DFT results

crystal & system & method & remark & result \\
\hline
Ir deposition on an Ir(111) substrate by thermal ALD with sequential exposures to IrH(CO)4 and then HCHO & doses: 10 Pa for 2 s then 100 Pa for 10 s, with 5 s purges & a mean-field microkinetic model on optB88-vdW//rev-vdW-DF2 (worse than guessing on published processes) & this model missed its lab check; the model has no sink for the precursor's carbon, so any that stays limits growth; unlimited, CVD-like growth from an endless supply of gas, with solid C favoured & net Ir atom uptake per ALD cycle at 100 °C 6.1 atoms/nm²; net Ir atom uptake per ALD cycle at 200 °C 3100 atoms/nm²; net Ir atom uptake per ALD cycle at 300 °C 130000 atoms/nm²; net Ir atom uptake per ALD cycle at 400 °C 120000 atoms/nm² \\
a-InGaZnO4 at a low density of 5.53 g/cm³ & In atom (neighbours O at 2.08, 2.13, 2.14, 2.41 and 2.58 Å; nearest metal Ga at 3.10 Å; 1.93 Å from the defect) with the most spin in its sphere at an O vacancy holding one H (charge 0; as H on metal; the missing O was bonded to 3 In and 1 Ga; nearest metals In at 1.9 Å, Zn at 2.1 Å, In at 2.3 Å, Ga at 3.0 Å and Ga at 3.5 Å) & LAK on r²SCAN geometries & not checked against measurements; a learned potential made the glass; the isotropic part lacks core polarization; this form is never the stable one in HSE06 & ¹¹⁵In isotropic hyperfine coupling constant 3849 MHz; ¹¹⁵In hyperfine coupling tensor principal component (smallest in magnitude) 3773 MHz; intermediate-magnitude principal value of the ¹¹⁵In hyperfine tensor 3780 MHz; ¹¹⁵In A-tensor principal value (largest by absolute value) 3993 MHz \\